Within r²SCAN+rVV10, a neutral Ga atom on Si's site in clean Si(111)-2×2 with adatoms (1.54 nm² cell) (remark: the reference has a trapped carrier, so it depends on that one's depth) is found to have a mean length of the Ga atom's bonds to the host (in an adatom's place) of 2.55 Å, a mean length of the Ga atom's bonds to the host (in the top atomic layer (a site that bears an adatom)) of 2.48 Å, a mean length of the Ga atom's bonds to the host (in the top atomic layer (a threefold site)) of 2.34 Å, a mean length of the Ga atom's bonds to the host (in the second atomic layer) of 2.41 Å, a mean length of the Ga atom's bonds to the host (in the third atomic layer) of 2.36 Å and a mean length of the Ga atom's bonds to the host (in the sixth atomic layer) of 2.38 Å. Within r²SCAN+rVV10, a neutral Ga atom on Si's site in clean Si(001)-(2×1) whose top two atomic layers are Ge (2.36 nm² cell) (remark: includes a rearrangement of the surface) is found to have a mean length of the Ga atom's bonds to the host (in the third atomic layer (under a dimer row)) of 2.58 Å. A neutral Ga atom on Ge's site in H-covered Ge(001)-2×1 (1.28 nm² cell) was studied in r²SCAN+rVV10, where its mean length of the Ga atom's bonds to the host (in the top atomic layer) equals 2.50 Å, its mean length of the Ga atom's bonds to the host (in the second atomic layer) equals 2.45 Å, its mean length of the Ga atom's bonds to the host (in the third atomic layer (between the dimer rows)) equals 2.46 Å, its mean length of the Ga atom's bonds to the host (in the third atomic layer (under a dimer row)) equals 2.42 Å, its mean length of the Ga atom's bonds to the host (in the fourth atomic layer (between the dimer rows)) equals 2.45 Å and its mean length of the Ga atom's bonds to the host (in the fourth atomic layer (under a dimer row)) equals 2.41 Å.